Ga$_{2}$Zn$_{3}$Ca$_{3}$ [Cmcm, No. 63] was studied in r²SCAN, where its unscreened Drude plasma energy equals 3.55 eV, its minimum unscreened ħω_p over polarizations equals 2.51 eV, its lowest bulk plasmon energy equals 12.40 eV, its LSPR quality factor −ε′/ε″ (λ = 633 nm) equals 0.46, its solar absorptance of an opaque sample equals 38 % and its T$_{lum}$ (film thickness 10 nm) equals 28 %.
Within r2SCAN shifted to the HSE06 gap, UCe$_{3}$N$_{6}$ [R$\bar{3}$, No. 148] is found to have a RI at 589 nm (polarization ⊥ c) of 3.55 and a refractive index along the c axis at 589 nm of 3.36.
Within r²SCAN, RhMg$_{2}$Te [Cmcm, No. 63] is found to have a density of electronic states at ε$_{F}$ of 0.26 per eV per atom.
Within r²SCAN, ordered Hf$_{2.5}$Zr$_{1.5}$N [Ibam, No. 72] is found to have a Hf 5d projected DOS at the Fermi level (states/eV per Hf atom) of 0.88, a Zr 4d projected DOS at the Fermi level (states/eV per Zr atom) of 0.87 and a N 2p projected DOS at the Fermi level (states/eV per N atom) of 0.098.